## amorphous indium-zinc oxide (2:1 In:Zn), Zn atom (bonded to 4 O and 1 H; to 5 O without the defect; 2.21 Å from the defect) at an O vacancy holding two H (charge +2; as one H on metal and a hydroxyl; the missing O was bonded to 2 In and 2 Zn; nearest metals Zn at 2.2 Å, In at 2.2 Å, Zn at 2.3 Å, In at 2.6 Å and In at 2.9 Å)
r2SCAN meta-GGA results
remark: such values missed their lab check; a learned potential made the glass; includes a lasting rearrangement of the glass
zinc-67 quadrupolar coupling C_Q: 17.8 MHz
electric-field-gradient (EFG) asymmetry η: 0.47